1. GaAlAs2 [P3m1], +3.6% uniaxial strain along [0001]: PBEsol average Poisson strain -0.625 %